Simulation summary

Q: What does r²SCAN give for MgZn2O3 (P-3m1)?
A: The effective mass of electrons is 0.28 m_0.

Task: estimate the r2SCAN+D4 result for LiI3 (R32).
Answer: effective mass of electrons 0.22 m_0

Q: What does r²SCAN give for BiIrTe (P213)?
A: The effective mass of electrons is 0.30 m_0.

Q: What does r2SCAN+rVV10 give for chromium selenide bromide (CrSeBr) (I41md)?
A: The effective mass of electrons is 0.78 m_0.

Task: estimate the r2SCAN+D4 result for SiAsCl (Pnnm).
Answer: effective mass of electrons 0.36 m_0

Q: What does r²SCAN give for LiNbO2 (P63/mmc)?
A: The effective mass of electrons is 2.71 m_0.

Task: estimate the HSE06 with spin-orbit coupling where it matters result for LiBa2AgH6 (P4/mmm) (carriers: electrons).
Answer: effective mass of electrons 0.56 m_0

Task: estimate the r²SCAN result for Mg5CdTe2O12 (P1).
Answer: effective mass of electrons 0.39 m_0

Task: estimate the HSE06 with spin-orbit coupling where it matters result for LiBeSb (F-43m).
Answer: effective mass of electrons 0.43 m_0

In the lab, ZnSe (F-43m) shows an electron mass of 0.134 m_e.
Q: What does r²SCAN give for wurtzite zinc selenide (P63mc)?
A: The effective mass of electrons is 0.13 m_0.

Q: What does r2SCAN+rVV10 give for vacancy-ordered double perovskite Cs2HfBr6 (Fm-3m)?
A: The effective mass of electrons is 1.77 m_0.

Task: estimate the r²SCAN result for CuInSi2As4 (I-4).
Answer: effective mass of electrons 0.18 m_0

Q: What does r2SCAN+rVV10 give for BiPtNbO5 (Pm)?
A: The effective mass of electrons is 0.79 m_0.

In experiments on BaSnO3 (cubic perovskite, Pm-3m), the electron mass is 0.36 m_e (film, 7.6e+20 carriers per cm³, degenerate n-type, raised by nonparabolicity).
Q: What does r2SCAN+rVV10 give for cubic BaSnO3 (Pm-3m)?
A: The effective mass of electrons is 0.21 m_0.

Q: What does r2SCAN+rVV10 give for Cu2FeGaTe4 (P-4m2)?
A: The effective mass of electrons is 1.01 m_0.

Q: What does r²SCAN give for germanium dichloride (GeCl2) (C2/c)?
A: The effective mass of electrons is 0.61 m_0.